DFT results

Q: What does LAK give for a H_O center in magnesium aluminium oxide (MgAl2O4) in I41/amd, #141 (1/16 substitution) (remark: doubtful: it includes the strain energy of another functional's geometry)?
A: The substitutional energy is 8.30 eV.